First-principles data

| Compound | Symmetry | Method | Result |
|---|---|---|---|
| MgPb3Se4 | P-43m | WC | volume 35 Å^3/atom |
| Sr4SnS5 | I4/m | r²SCAN | average electron effective mass 0.26 m0 |